Calculated properties

When the etch step (*Si)3SiBr + Cl(g) → Si-Cl-Si, with the radical bridging the two atoms whose bond has parted (Cl• breaking the Si-Si back bond) on Si(111) with a full layer of Br, one on each top Si atom (1.15 nm² cell) is calculated with r²SCAN+rVV10 (remark: the gas has taken charge in one state, which semilocal DFT tends to put too low; without the halogen atom's spin-orbit coupling), the ZPVE correction to the adsorption energy before reaction is 0.01 eV.

When the ligand transfer F* + SnCl2 → Cl* + SnFCl, which hands Cl to a top Zn atom (originally bonded to 4 F and 1 O) on fluorinated ZnO(10-10) in the wurtzite structure, 11.9×10¹⁴ F/cm² (1.34 nm² cell) is calculated with r²SCAN+rVV10 (remark: the surface is metastable, as it has a lower form), the ZPVE correction to the adsorption energy before reaction is 0.02 eV and the zero-point energy correction to the reaction energy, from separated reactants to separated products is 0.00 eV.

We ran r²SCAN+rVV10 on the etch step (*Ge)GeI3 + I(g) → *Ge• + GeI4(g) (I• breaking the last Ge-Ge back bond) on Ge(111) with a full layer of H, one on each top Ge atom (1.25 nm² cell) (remark: without the halogen atom's spin-orbit coupling) and found that its ZPVE correction to the adsorption energy before reaction is 0.01 eV.

We ran r²SCAN+rVV10 on the etch step CHF3(g) → CF2 (near the surface, with no covalent bond to it) + F (on 2 Ga) + H (on 1 O) (CHF3 breaking its C-F bond) on clean (010) face of beta-Ga<sub>2</sub>O<sub>3</sub> (1.37 nm² cell) (remark: the surface is metastable, as it has a lower form) and found that its change in zero-point energy upon adsorption, before reaction is 0.02 eV and its ZPE correction to the reaction energy (separated reactants → product) is -0.07 eV.

We ran r²SCAN+rVV10 on the etch step (*N)2(*NH)Si(OCH3) + HCl(g) → (*N)2(*NH)SiCl + CH3OH(g) (HCl replacing OCH3) on β-Si<sub>3</sub>N<sub>4</sub>(0001) surface with 6.0 NH<sub>2</sub> groups and 6.0 NH groups per nm² (1.50 nm² cell) (remark: a proton is already shared or passed in the adsorbed state) and found that its change in zero-point energy upon adsorption, before reaction is 0.13 eV.

We ran r²SCAN+rVV10 on the reaction O-ZnCl* + H2O → O-Zn(OH)* + HCl (co-reactant's ligand exchange; following O-H* + ZnCl2 → O-ZnCl* + HCl; the grafted Zn is bonded to one O and one OH of the surface) on hydroxylated rutile SnO<sub>2</sub> (110) surface with terminal and bridging OH densities of 4.7 and 4.7 nm⁻² respectively (1.29 nm² cell) (remark: sensitive to the slab's thickness) and found that its change in zero-point energy on adsorption, before reaction is 0.07 eV.

We ran r²SCAN+rVV10 on the reaction O-InEt2* + H2O → O-InEt(OH)* + C2H6 (co-reactant's ligand exchange; following O-H* + InEt3 → O-InEt2* + C2H6; the grafted In is bonded to one O and one OH of the surface) on α-cristobalite SiO<sub>2</sub>(101) with a single-silanol surface concentration of 4.9 × 10¹⁴ cm⁻² (1.63 nm² cell) (remark: includes a rearrangement of the surface) and found that its ZPE contribution to the adsorption energy of the intact reactant is 0.09 eV.

When the etch step CCl4(g) → CCl3 (near the surface, with no covalent bond to it) + Cl (on 2 Zr), where the CCl3 is held as a cation (CCl4 breaking its C-Cl bond) on bare monoclinic ZrO2(001) (1.07 nm² cell) is calculated with r²SCAN+rVV10 (remark: the surface is metastable, as it has a lower form), the ZPVE correction to the adsorption energy before reaction is 0.01 eV and the zero-point energy correction to the reaction energy, from separated reactants to product is 0.02 eV.

When the reaction CoCp(CO)2 → Co(C5H5)(CO)* + CO (neutral ligand's displacement) on hydroxylated α-Al2O3(0001), with 15.3 bridging OH per nm² (1.37 nm² cell) is calculated with r²SCAN+rVV10, the change in zero-point energy on adsorption, before reaction is 0.03 eV and the zero-point energy correction to the reaction energy from the separated reactants to the separated products is -0.08 eV.

We ran r²SCAN+rVV10 on the reaction Si2Cl6 → SiCl3* + SiCl3* (dissociative adsorption; SiCl3 = trichlorosilyl) on bare MgO(100) (1.41 nm² cell) (remark: that state lies past the path's highest saddle) and found that its change in zero-point energy on adsorption, before reaction is 0.02 eV.

When the etch step *NH + HF(g) → F (held as an anion, near the surface but with no covalent bond to it) + *NH-H (HF splitting its H-F bond) on GaN(10-10) surface with one NH<sub>2</sub> on every surface Ga atom and one H on every surface N atom (0.99 nm² cell) is calculated with r²SCAN+rVV10, the change in zero-point energy upon adsorption, before reaction is 0.05 eV.

We ran r²SCAN+rVV10 on the reaction H2O(g) → OH* + H* (dissociative adsorption; OH goes to the In atom and H to the N atom) at two top atoms that face each other across a trough (bare In and bare N) on InN(10-10) surface without adsorbates (1.61 nm² cell) and found that its change in zero-point energy on adsorption, before reaction is 0.08 eV and its zero-point energy correction to the reaction energy from the separated reactants to the product is 0.08 eV.

When the reaction H2(g) + Cl* → H* + HCl(g) (exchange with a surface group; the molecule's H atom bonds to the surface group's Cl atom, and the rest of the molecule stays on the surface) at a surface In atom on otherwise clean 2×2-reconstructed InP(111)A (a neighbouring P bears H, 1.80 nm² cell) is calculated with r²SCAN+rVV10 (remark: that state lies past the path's highest saddle), the change in zero-point energy on adsorption, before reaction is 0.06 eV.

When the reaction W(CO)6 → W(CO)5* + CO* (dissociative adsorption) on Re(0001) surface, no adsorbates or surface termination groups (1.05 nm² cell) is calculated with r²SCAN+rVV10, the change in zero-point energy on adsorption, before reaction is -0.10 eV and the zero-point energy correction to the reaction energy from the separated reactants to the product is -0.07 eV.

We ran r²SCAN+rVV10 on the reaction In(CH3)3(g) → In(CH3)2* + CH3* (dissociative adsorption; In(CH3)2 goes to the As atom and CH3 to the In atom) at two bonded surface atoms (bare In and bare As) on InAs(110) surface without adsorbates (1.57 nm² cell) and found that its change in zero-point energy on adsorption, before reaction is 0.04 eV and its zero-point energy correction to the reaction energy from the separated reactants to the product is 0.05 eV.

We ran r²SCAN+rVV10 on the reaction Ga(CH3)3(g) → Ga(CH3)2* + CH3* (dissociative adsorption; Ga(CH3)2 goes to the N atom and CH3 to the Ga atom) at two bonded surface atoms (bare Ga and bare N) on clean (10-10) face of GaN in which one aluminum atom occupies the nearest like surface site sharing no bond with the reaction site (1.32 nm² cell) and found that its change in zero-point energy on adsorption, before reaction is 0.04 eV and its zero-point energy correction to the reaction energy from the separated reactants to the product is 0.07 eV.

We ran r²SCAN+rVV10 on the reaction AsH3(g) → AsH2* + H* (dissociative adsorption; AsH2 goes to the Al adatom and H to the N rest atom) at an adatom and the nearest rest atom (bare Al and bare N) on Al-adatom-stabilized clean AlN(000-1)-(2×2) surface (1.00 nm² cell) and found that its change in zero-point energy on adsorption, before reaction is 0.06 eV and its zero-point energy correction to the reaction energy from the separated reactants to the product is 0.13 eV.

We ran r²SCAN+rVV10 on the ligand transfer F* + BCl3 → Cl* + BFCl2, which hands Cl to a top Ga atom (originally bonded to 5 F; already with 1 Cl in place of as many F) on GaF<sub>3</sub>(01-12) slab at its fivefold-coordinated site (2.01 nm² cell) and found that its ZPVE correction to the adsorption energy before reaction is 0.03 eV.

We ran r²SCAN+rVV10 on the reaction As(CH3)3(g) → As(CH3)2* + CH3* (dissociative adsorption) at the two atoms of one dimer (bare As and bare As) on pristine GaAs(001) c(4×4)β (the dimer is the middle one of its block, 1.28 nm² cell) and found that its change in zero-point energy on adsorption, before reaction is 0.03 eV.

When the reaction O-H* + WF6 → O-WF5* + HF (first ligand exchange) on 4H-SiC(0001) slab whose top Si atoms each carry one OH (0.98 nm² cell) is calculated with r²SCAN+rVV10 (remark: on the hexagonally stacked one of this polytype's two terraces; that state lies past the path's highest saddle), the change in zero-point energy on adsorption, before reaction is 0.03 eV.